Computed values

When sample 4 of the a-Ti0.50(Si,Ge)0.50/Si0.5Ge0.5 contact stack with B in place of Si in the amorphous layer (site 4, coordination shell of 3 Ti, 2 Ge and 2 Si) is calculated with HSE06 + SOC, the segregation energy from the bulk is -0.66 eV and the shift of the electron barrier is -0.08 eV.

We ran HSE06 + SOC on Sb for Si in plane 2 (site 3, with 1 Ti, 3 Ge and 1 Si as neighbours) at a contact of amorphous Ti0.33(Si,Ge)0.67 on Si0.5Ge0.5, sample 4 and found that its segregation energy from the bulk is -0.39 eV and its shift of the electron barrier is -0.258 eV.

We ran HSE06 (VASP, unrelaxed, k points: 2) on the phosphorus dopant replacing silicon at film site 9, next to 6 Ti and 3 Si atoms, in sample 1 of an amorphous Ti0.50Si0.50 contact to silicon and found that its segregation energy from the bulk is -0.97 eV and its shift of the electron barrier is 0.012 eV.

We ran HSE06 + SOC on the gallium dopant replacing silicon at film site 1, next to 4 Ti and 3 Si atoms, in sample 3 of an amorphous Ti0.50Si0.50 contact to silicon and found that its segregation energy from the bulk is -1.14 eV and its shift of the electron barrier is 0.041 eV.

We ran HSE06 + SOC on P for Si in plane 3 (site 1, with 1 Ge and 3 Si as neighbours) at a contact of amorphous Ti0.33(Si,Ge)0.67 on Si0.5Ge0.5, sample 3 and found that its segregation energy from the bulk is -0.85 eV and its shift of the electron barrier is -0.800 eV.

We ran HSE06 + SOC on C in a void on the film side of the a-Ti0.50(Si,Ge)0.50/Si0.5Ge0.5 interface (sample 16, site 2, coordinated by 3 Ti, 1 Ge and 4 Si) and found that its segregation energy from the bulk is -0.69 eV and its shift of the electron barrier is 0.116 eV.

We ran r2SCAN (our DFT code, unrelaxed) on B for Si in plane 3 (site 2, with 4 Si as neighbours) at a contact of amorphous Ti0.50Si0.50 on Si, sample 26 and found that its segregation energy from the bulk is -0.95 eV and its shift of the electron barrier is 0.343 eV.

When Se for Si in plane 4 (site 1, with 1 Ge and 3 Si as neighbours) at a contact of amorphous Ti0.33(Si,Ge)0.67 on Si0.5Ge0.5, sample 4 is calculated with r2SCAN (VASP, unrelaxed, k points: 4), the segregation energy from the bulk is -0.44 eV and the shift of the electron barrier is -0.452 eV.

We ran r2SCAN (our DFT code, on VASP's structure) on silicon contacted by amorphous Mo0.33Si0.67 (sample 1) with As in place of Si at site 1 of plane 3 (4 neighboring Si atoms) and found that its segregation energy from the bulk is -0.46 eV and its shift of the electron barrier is -0.434 eV.

We ran HSE06 + SOC on wide sample 4 of the a-Ti0.50(Si,Ge)0.50-on-Si0.5Ge0.5 contact with In incorporated on Ge site 4 in plane 1 (coordination: 3 Ti, 3 Si) and found that its segregation energy from the bulk is -1.10 eV and its shift of the electron barrier is 0.015 eV.

When As substituting for Si in atomic layer 1 of the interface between amorphous Ti0.50Si0.50 and Si (site 2, coordinated by 2 Ti and 2 Si, sample 10) is calculated with r2SCAN (VASP, relaxed), the segregation energy from the bulk is -1.13 eV, the shift of the electron barrier is -0.048 eV and the volume added by the dopant is -1.82 Å³.

We ran HSE06 + SOC on Se_Si in the film at the a-Ti0.50Si0.50/Si interface (wide sample 4, site 1, coordination: 2 Ti, 4 Si) and found that its segregation energy from the bulk is -3.08 eV and its shift of the electron barrier is 0.127 eV.

We ran HSE06 + SOC on silicon contacted by amorphous Ti0.33Si0.67 (sample 4) with In in place of Si at site 2 of plane 3 (4 neighboring Si atoms) and found that its segregation energy from the bulk is -0.35 eV and its shift of the electron barrier is 0.463 eV.

We ran HSE06 (our DFT code, unrelaxed, k points: 2, spin orbit: False) on Sb substituting for Si in atomic layer 1 of the interface between amorphous Co0.50Si0.50 and Si (site 3, coordinated by 4 Co and 2 Si, sample 2) and found that its segregation energy from the bulk is -1.25 eV and its shift of the electron barrier is -0.230 eV.

When the S-for-Ge substitution at plane 3, site 3 (3 Ge + 1 Si coordination) in a-Ti0.62(Si,Ge)0.38-on-Si0.5Ge0.5 contact sample 4 is calculated with r2SCAN (our DFT code, on VASP's structure), the segregation energy from the bulk is -1.12 eV and the shift of the electron barrier is -0.409 eV.

We ran r2SCAN (VASP, relaxed, cells: 2) on silicon contacted by amorphous Co0.50Si0.50 (sample 2) with P in place of Si at site 3 of plane 3 (4 neighboring Si atoms) and found that its segregation energy from the bulk is -0.73 eV, its shift of the electron barrier is -0.550 eV and its volume added by the dopant is -1.39 Å³.